{"formula": "orthorhombic (Pca2_1) Hf0.5Zr0.5O2(001) ferroelectric capacitor with W(110) electrodes at zero bias", "case": "8 cation planes thick, ordered alloy, bcc W strained to fit the film, abrupt single-domain model, polarization counted from cubic fluorite, with Ta in place of all the outermost cations and 1/2 O added for each outermost cation at its top interface, polarized away from the top interface", "xc": "LDA on r2SCAN+rVV10 geometries", "remark": "not checked against measurements", "shift of the top interface's electron barrier from the stoichiometric interface's [eV]": 0.33}
{"formula": "orthorhombic (Pca2_1) Hf0.5Zr0.5O2(111) ferroelectric capacitor with Ru(0001) electrodes at zero bias", "case": "6 cation planes thick, ordered alloy, hcp Ru strained to fit the film, abrupt single-domain model, polarization counted from cubic fluorite, with W in place of all the outermost cations and 1 O added for each outermost cation at its top interface, polarized away from the top interface", "xc": "r2SCAN+rVV10", "remark": "not checked against measurements; the film became distorted at an interface", "shift of the top interface's electron barrier from the stoichiometric interface's [eV]": -0.05}